Calculated properties

## orthorhombic ordered SrIn1.5Ga0.5S4 [P222]
PBEsol results
atomic volume: 25 Å³/atom

## trigonal lithium barium ruthenium oxide LiBa3Ru2O9 [P-3m1]
vdW-DF3-opt1 results
DOS within ~0.4 eV of EF: 0.622 states/eV per atom

## rhombohedral ordered Hg0.2Zn0.8S0.6Te0.4 [R3m], (11-20) face, 8.1 Å film
PBEsol+D3(BJ) results
ionization energy: 5.5 eV

## monoclinic PdCu2Au2 intermetallic [C2/m]
PET-OMAD-S (machine-learned potential) results
atomic volume: 14 Å³/atom

## MgScAu2Si2 [P-6m2], (11-20) surface, 8.4 Å film
PBEsol results
DOS within ~0.2 eV of EF: 0.462 states/eV per atom

## monoclinic potassium cadmium tin sulfide K2CdSnS4 [C2], (100) face, 14.2 Å film
r2SCAN+D3(BJ) results
γ_surf: 0.4 J m⁻²

## tetragonal CuAgTlAlS4 [I-4]
r²SCAN results
Debye temperature from elastic constants: 250.7 K

## monoclinic Si3Ge2C3 [C2]
PBEsol results
S-wave velocity of the polycrystalline material: 5.316 km/s
Debye temperature from elastic constants: 739.0 K

## monoclinic thallium zirconium sulfide Tl4ZrS4 [C2/m], substitutional Cs impurity at the Tl site (4-fold site), 1 in 12
vdW-DF3-opt1 results
calculated maximum bandgap in the neighbourhood of the Fermi energy: 1.232 eV
calculated highest occupied to lowest unoccupied eigenvalue gap: 1.232 eV

## orthorhombic Hf2Nb2CN2 [Imm2]
PET-OMat-S (machine-learned potential) results
atomic volume: 13 Å³/atom

## AuAl [Pnma], (100) surface, 6.2 Å film
LDA results
electron work function: 4.5 eV

## Y8GaGe3Te4 [R-3m], Si substituting for Ge, 1 in 6
MACE-MPA-0 (machine-learned potential) results
ΔE_sub: 0.4 eV

## monoclinic dipotassium cyanamide (K2CN2) [C2/m], substitutional Sr impurity at the K site, 1 in 14
r2SCAN+rVV10 results
ΔE_sub: 0.9 eV

## monoclinic RhSb3Se6S2 [C2/m]
rev-vdW-DF2 results
atomic volume: 24 Å³/atom

## triclinic strontium yttrium oxide SrYO [P-1]
LDA results
DOS within ~0.4 eV of EF: 0.752 states/eV per atom

## trigonal ordered W1.5Mo1.5CrN4 [P3m1], substitutional Sb impurity at the Mo site (site 3 of 3), 11.1% Sb
MS-PBEl results
remark: doubtful: the cells may be in different spin or electronic states, so their differences needn't come from the stated change
DOS within ~0.4 eV of EF: 0.346 states/eV per atom
degree of spin polarisation around EF: -3.94 %
total spin moment ms of the cell: 5.403 μB
highest spin magnetic moment among all atomic sites: 2.113 μB

## orthorhombic Y2Rh3Sn5 intermetallic [Cmc21], substitutional Cd impurity at the Sn site (site 2 of 5), 5% Cd
r2SCAN+D3(BJ) results
DOS within ~0.4 eV of EF: 0.420 states/eV per atom

## cubic AgIn2 intermetallic [Fm-3m], neutral O interstitial, 24-atom cell, Ag-rich
SOGGA results
remark: doubtful: it includes the strain energy of another functional's geometry
formation enthalpy: -1.0 eV

## cubic Cs2NaAsBr6 [Fm-3m], neutral H interstitial, 30-atom cell
PBEsol results
max. displacement of host atoms: 0.575 Å

## RuIr2NiAl4 [P4mm], Pt substituting for Ir (14-fold site), 1 in 8
SevenNet-0 (machine-learned potential) results
ΔE_sub: -0.3 eV

## CdS [R3m], (11-20) surface, 6.2 Å film
PBEsol results
γ_surf: 0.4 J m⁻²

## SrCuIn3 [I4mm], (100) surface, 6.7 Å film
optPBE-vdW results
remark: doubtful: it includes the strain energy of another functional's geometry
γ_surf: 0.7 J m⁻²

## trigonal Ba2Au intermetallic [P-3m1], substitutional Cd impurity at the Au site, 1 in 9
r²SCAN results
ΔE_sub: 1.5 eV

## LaY2Ga6 [P-31m], neutral La-on-Y antisite, 27-atom cell
LAK results
DOS within ~0.4 eV of EF: 0.405 states/eV per atom